Computed values

Mn2RbPSe (I4mm, No. 107) was studied in HSE06, where its calculated band gap Eg equals 1.8 eV.
CuNb2Ti2Ge (F222, No. 22) was studied in PBEsol, where its heat of formation equals -0.3 eV per atom.
HgPdMg8 (P4/mmm, No. 123) was studied in r2SCAN, where its volume equals 21 Å³/atom.
Within r2SCAN, RhY2B6 (Pmma, No. 51) is found to have a net magnetization of 0.0 μB per atom.
Ni3Na2S4 (Fddd, No. 70) was studied in HSE06, where its calculated band gap Eg equals 1.9 eV.
Within r2SCAN+rVV10, Bi7PdNa8Sb2 (Pmma, No. 51) is found to have a volume of 27 Å³/atom.
LaPb3Te4 (Pm-3m, No. 221) was studied in r2SCAN+rVV10, where its calculated density equals 7.60 g/cm³, its decomposition energy ΔEd (compound minus competing phases) equals 109 meV/atom, its cohesive energy (E_coh) equals 3.73 eV per atom and its total density of states (TDOS) at EF equals 0.73 per eV per atom.
Experiment gives ZrO2 (phase not stated) a formation enthalpy of -1097.5 kJ/mol, or -3.7915 eV/atom (single crystal, 298.15 K, combustion calorimetry). rutile-type ZrO2 (P42/mnm) was studied in r2SCAN+rVV10, where its heat of formation equals -3.7 eV per atom.
Within Boltzmann equation in PET-MAD (on a structure that the potential relaxed and DFT didn't), Na2MgC2O6 (R-3, No. 148) (temperature: 300) is found to have a cutoff MFP giving half of the total lattice thermal conductivity at 300 K by the BTE with a machine-learned force field of 3.9 nm.
Within r2SCAN+rVV10, Sr2YH7 (Imm2) is found to have a conduction-band density of states effective mass of 1.69 m_e, a minimum directional electron effective mass of 0.49 m_e, a largest principal value of the conduction-band effective mass tensor of 2.60 m_e, a splitting between the lowest and next conduction bands at the conduction band minimum of 2.14 eV, a hole density-of-states effective mass of 0.30 m_e and a minimum eigenvalue of the hole effective-mass tensor of 0.28 m_e.
Sr2HgUO6 (R-3m) (temperature: 300) was studied in Boltzmann equation in PET-OMat, on a structure that the potential relaxed and DFT didn't, where its mean LTC at 300 K (phonon Boltzmann equation, machine-learned force field) equals 4.21 W/m·K, its average lattice thermal conductivity without isotope scattering at 300 K from the Boltzmann transport equation with a machine-learned interatomic potential equals 4.22 W/m·K, its phonon ⟨Γ/ω⟩ at 300 K (MLIP, BTE) equals 2.8 %, its wave-like tunneling fraction of κL at 300 K from the Boltzmann transport equation with a machine learning potential equals 6 %, its fractional four-phonon scattering rate Γ4/Γ_tot of heat-carrying phonons at 300 K from the Boltzmann transport equation (BTE) using an ML interatomic potential equals 5 % and its cutoff MFP giving half of the total lattice thermal conductivity at 300 K by the BTE with a machine-learned force field equals 28.9 nm.
Within PBE0, RbClF2 (R-3m, No. 166) is found to have an Eg (PBE0) of 6.16 eV.
Within r2SCAN, AlCu4Ca (Cmmm, No. 65) is found to have a spectrally averaged (700–1350 nm) volume-normalised absorption of a small nanosphere in water of 2.4 μm² per μm³ and a spectrally averaged (400–700 nm) volume-normalised absorption of a small nanosphere in water of 33.5 μm² per μm³.
Within r2SCAN, from the Fermi surface, Cs3Rh6Pb2Bi4 (I4/mmm) is found to have a mean plasma energy ħω_p of 2.77 eV.
Within r2SCAN+rVV10, from the optical spectrum, ordered K0.5Na0.5Bi (P4/mmm, No. 123) is found to have a Drude plasma frequency of 6.83 eV.
Within r2SCAN, PdNb2 (Fmmm, No. 69) is found to have a volume of 17 Å³/atom.
MgHgIn (P4mm) was studied in PBEsol, where its volume equals 22 Å³/atom.
AgRb3Cs2Sb2 (R-3m, No. 166) was studied in r2SCAN+rVV10, where its volume equals 42 Å³/atom.
Within r2SCAN, TaDyPb2O6 (Imm2, No. 44) (remark: 4f moments left out) is found to have a net magnetization of 0.0 μB per atom.
pyrite-type RhS2 was studied in PBEsol with the coupling to phonons, where its electronic heat capacity coefficient γel equals 12.94 mJ/(mol K²).
VSiB (I41/amd, No. 141) was studied in r2SCAN, where its calculated density equals 5.01 g/cm³, its decomposition energy ΔEd (compound minus competing phases) equals 28 meV/atom, its cohesive energy (E_coh) equals 5.78 eV per atom and its total density of states (TDOS) at EF equals 0.25 per eV per atom.
HfLi8O6 (R-3, No. 148) was studied in HSE06, where its heat of formation equals -2.3 eV per atom.
Al2Ba (Fd-3m, No. 227) was studied in BEEF-vdW, where its heat of formation equals -0.2 eV per atom.
Within r2SCAN+rVV10, BiPdLi (I4mm, No. 107) is found to have a volume of 18 Å³/atom.
PtB (P63/mmc, No. 194) was studied in r2SCAN, from the optical spectrum, where its Drude plasma frequency equals 7.25 eV.
Ag4MgCa (Cmmm, No. 65) was studied in r2SCAN, where its calculated density equals 6.55 g/cm³, its decomposition energy ΔEd (compound minus competing phases) equals 23 meV/atom, its cohesive energy (E_coh) equals 2.75 eV per atom and its total density of states (TDOS) at EF equals 0.37 per eV per atom.
Zr4Hf4N (P-3m1, No. 164) was studied in PET-OMAD, Reuss's bound at 300 K (on a structure that the potential relaxed and DFT didn't), where its MLIP-predicted bulk modulus (Reuss average) at 300 K equals 103 GPa.
Fr2GeF6 (Fm-3m) was studied in HSE06, where its net magnetization equals 0.0 μB per atom.
Within PBEsol, Reuss's bound at 300 K, Nb2TiGeC2 (P63/mmc, No. 194) is found to have a bulk modulus in the Reuss approximation at 300 K calculated with the PBEsol functional of 209.2 GPa.
Within r2SCAN, SnGa8In (P2/m, No. 10) is found to have a volume of 21 Å³/atom.
In experiments on CoF2 (P42/mnm), the density is 4.5 g/cm³. Within r2SCAN+U, rutile CoF2 is found to have a calculated density of 4.58 g/cm³ and a decomposition energy ΔEd (compound minus competing phases) of -367 meV/atom.
spinel Rh2CdO4 was studied in r2SCAN, where its highest principal lattice thermal conductivity (LTC) at 300 K from an r2SCAN phonon BTE calculation equals 25.24 W/m·K, its r2SCAN BTE mean free path Λ50 at 50% thermal conductivity accumulation at 300 K equals 114.6 nm, its isotopically pure average lattice thermal conductivity at 300 K (r2SCAN, BTE) equals 25.55 W/m·K and its Γ_4ph/Γ_total of heat-carrying phonons at 300 K (r2SCAN, BTE) equals 4 %.